Computed values

We ran DFT-PBE on cubic LiI (Fm-3m) (pressurized to 1 GPa) (remark: doubtful) and found that its static dielectric constant κ is 15.2. As measured, LiI (Fm-3m) at ambient pressure has a static permittivity of 16.85. We ran DFT-PBE on tetragonal YGaN₂ (P-4m2) and found that its static dielectric constant κ is 14.0. We ran DFT-PBE on tetragonal CaCl₂ (P4₂/mnm) and found that its static dielectric constant κ is 7.1. Experiment gives CaCl2 (deformed rutile, Pnnm) a static permittivity of 10.5. When trigonal ZrCaO₃ (P3m1) (ε_biax = -1% in the (0001) plane) is calculated with DFT (LDA), the static dielectric constant κ is 17.0. Measurements on unstrained ZrCaO3 (Pnma) find a static permittivity of 28 (ceramic, 293 K, at 5 GHz). We ran DFT-PBEsol on ZrTiCo2Bi2 (P-4m2) (remark: doubtful) and found that its static dielectric constant κ is 32.6. When rhombohedral ordered Sc₀.₅Ga₀.₅N (R-3m) is calculated with DFT-r2SCAN, the static dielectric constant κ is 44.2. We ran DFT-r2SCAN on monoclinic ordered Ga₀.₁₂₅Al₀.₈₇₅P (Pm) (+2% [010] uniaxial strain) and found that its static dielectric constant κ is 9.9. We ran DFT-PBE on cubic ordered Sc₀.₅In₀.₅N (Fd-3m) and found that its static dielectric constant κ is 50.8. When trigonal ZrSiC₂ (P3m1) is calculated with DFT-PBE (remark: doubtful), the static dielectric constant κ is 23.0. We ran DFT-PBE on trigonal Na₃Cl₂I (P-3m1) and found that its static dielectric constant κ is 7.4. When K2NiF4-type SnBa₂O₄ (ε_biax = +1.5% in the (110) plane) is calculated with DFT-PBEsol, the static dielectric constant κ is 21.5. When cubic ordered In₀.₇₅Al₀.₂₅P (P-43m) (ε_biax = -1.2% in the (001) plane) is calculated with DFT-r2SCAN, the static dielectric constant κ is 11.6. We ran DFT-r2SCAN on zincblende BP and found that its static dielectric constant κ is 8.8. Experimentally, BP (F-43m) has a static permittivity of 11 (cubic, 298 K). We ran DFT-PBEsol on hexagonal AlI₃O₉ (P6₃) and found that its static dielectric constant κ is 9.7. We ran DFT-PBEsol on rhombohedral GaP (R-3m) (ε_biax = +2.4% in the (0001) plane) (remark: doubtful) and found that its static dielectric constant κ is 14.3. As measured, unstrained GaP (zincblende, F-43m) has a static permittivity of 11.1 (300 K). We ran DFT-PBE on hexagonal YSeH (P-6m2) (ε_biax = +0.5% in the (0001) plane) and found that its static dielectric constant κ is 14.7.